At the r2SCAN+rVV10 level, a surface Ti atom (bonded to 5 N, and to C of the adsorbate; 0.1 Å below the adsorbate-free surface's top heavy atom; one of 2 alike) beside the adsorbed product of the step RuCp2 → Ru(C5H5)* + C5H5* on clean TiN(100) surface (θ = 0.86 nm⁻²) (remark: the product may have lower forms) shows a minimum Ti–N bond length of 2.05 Å, a longest Ti–N bond length of 2.13 Å and a bond length between surface Ti and adsorbate C of 2.69 Å.